Computed values

At the LDA level, Mn3Fe2Ni5 in P4/mmm (under biaxial strain of +1.5% in the (001) plane) shows a net moment of 1.94 μB per atom.
According to BLYP, Ag3Fe in Fm-3m has a net moment of 0.74 μB per atom.
At the PBEsol level, antiperovskite Co4N shows a net moment of 1.26 μB per atom.
At the LDA+U level, NiCO3 in R-3c shows a net moment of 0.00 μB per atom.
At the PBEsol level, Ba2Mn2Bi2O in P63/mmc (remark: not the ground state) shows a net moment of 1.38 μB per atom.
At the PBE level, Fe2Pt3Ni in P2/m (+4.5% shear, axes [001] and [010]) shows a net moment of 1.29 μB per atom.
According to PBE, Eu2SeTe in R-3m (under biaxial strain of +1.6% in the (0001) plane) has a net moment of 3.50 μB per atom.
According to LDA, Ti2CrN3 in Immm has a net moment of 0.32 μB per atom.